First-principles data

Cs2AgRhF6 [Fm-3m] by DFT-PBEsol (remark: doubtful) → mh* (harmonic average over directions) 7.146 m₀
CdMgSeTe [Pmn21], at the lattice parameters of HgMgSeTe by DFT-PBEsol → mh* (harmonic average over directions) 0.480 m₀, Hill shear modulus 14.31 GPa, Young's modulus E in the Hill approximation 38.55 GPa, Poisson's ratio (Hill) 0.347, longitudinal acoustic velocity (polycrystalline average) 3.604 km/s
elemental bromine [Cmce] by DFT (LDA) (remark: doubtful) → mh* (harmonic average over directions) 1.492 m₀
C7H3AtN4 [P21], at 1.5 GPa by DFT (LDA) → mh* (harmonic average over directions) 1.006 m₀
RhTeCl [C2/m] by r2SCAN+rVV10 → mh* (harmonic average over directions) 1.225 m₀
C22H12S4 [P-1], under an applied pressure of 4 GPa by HSE06+D3 (remark: doubtful) → mh* (harmonic average over directions) 3.295 m₀
C10H14O4Pd [P-1] by DFT (LDA) → mh* (harmonic average over directions) 1.961 m₀
Rb2PbBr2I2 [I4/mmm] by DFT-r2SCAN → mh* (harmonic average over directions) 0.361 m₀, Hill shear modulus 5.73 GPa, Young's modulus E in the Hill approximation 15.17 GPa, elastic tensor component C11 37.06 GPa, elastic tensor component C12 4.48 GPa
BAl3As2P2 [Pm] by LAK → mh* (harmonic average over directions) 0.431 m₀
lithium orthophosphate [I-42m] by r2SCAN-L (remark: doubtful) → mh* (harmonic average over directions) 5.494 m₀
C10H9BrClNO2 [P21], under an applied pressure of 4 GPa by r2SCAN+rVV10+SOC → mh* (harmonic average over directions) 2.751 m₀
C2H7N3O2 [P-1], -1.2% biaxial strain in the (010) plane by HSE06+D3 (remark: doubtful) → mh* (harmonic average over directions) 3.453 m₀
Lu8O8H7F [R3m], under an applied pressure of 10 GPa by r2SCAN+SOC → mh* (harmonic average over directions) 1.303 m₀
cinnabar (HgS) [P3221], at 1 GPa by PBEsol+D3(BJ) → mh* (harmonic average over directions) 1.118 m₀
In2Sb4O8BrCl [I4/mmm] by rSCAN → mh* (harmonic average over directions) 0.732 m₀
C4H8N3O4As [P1], under an applied pressure of 2 GPa by N12 → mh* (harmonic average over directions) 4.635 m₀
LuBiSi2O7 [C2] by DFT-r2SCAN → mh* (harmonic average over directions) 1.251 m₀, median of the energy distribution of optical transitions 9.551 eV
2H-aluminium nitride, [1-100], [11-20] shear strain component = +1.5% by DFT-r2SCAN → mh* (harmonic average over directions) 0.703 m₀, energy relative to the unstrained structure 0.988 meV atom⁻¹, shearing stress 2.026 GPa
β-gallium monosulfide, uniaxial strain ε = -1.5% along [11-20] by MS1 → mh* (harmonic average over directions) 0.563 m₀
Ge2BiNbO6 [R3], at the lattice parameters of Sn2BiNbO6 by rev-vdW-DF2 → mh* (harmonic average over directions) 0.843 m₀
Sn5SSe3Te [I4mm] by LAK (remark: doubtful: the gap is so narrow that the bands may be inverted) → mh* (harmonic average over directions) 0.140 m₀
MgPb3Sn2Se6 [P3m1] by vdW-DF2 → mh* (harmonic average over directions) 0.156 m₀
Al5PSb4 [I-4], at 1.5 GPa by DFT-PBEsol → mh* (harmonic average over directions) 0.225 m₀
orthorhombic tridymite (silicon(IV) oxide) [C2221], uniaxial strain ε = +2% along [100] by DFT-r2SCAN (remark: doubtful) → mh* (harmonic average over directions) 2.208 m₀
TlInCdGeTe4 [I222] by TASK → mh* (harmonic average over directions) 0.522 m₀
UCdO4 [R-3m] by PBEsol+D3(BJ) → mh* (harmonic average over directions) 1.278 m₀
Ba3ZnN2O [P4/mmm] by TASK (remark: doubtful) → mh* (harmonic average over directions) 0.682 m₀
Si2GeC3 [Cm], (100) in-plane biaxial strain of +1.6%, no out-of-plane cell relaxation by DFT-r2SCAN → mh* (harmonic average over directions) 0.595 m₀, average in-plane stress (tensile positive) 8.772 GPa
AlVO4 [Cmcm] by DFT-r2SCAN → mh* (harmonic average over directions) 1.935 m₀, Hill shear modulus 75.22 GPa, Young's modulus E in the Hill approximation 186.9 GPa, Poisson's ratio (Hill) 0.242, longitudinal acoustic velocity (polycrystalline average) 7.789 km/s
C4H6N4O3S2 [P-1], under an applied pressure of 1 GPa by rVV10 (remark: doubtful) → mh* (harmonic average over directions) 4.972 m₀
Ge4Se3Te [Pm] by rev-vdW-DF2 → mh* (harmonic average over directions) 0.345 m₀
Rb2SiH6 [Fm-3m], under biaxial strain of -2% in the (111) plane by DFT-r2SCAN → mh* (harmonic average over directions) 1.422 m₀, energy relative to the unstrained structure 1.726 meV atom⁻¹, average in-plane stress (tensile positive) -0.848 GPa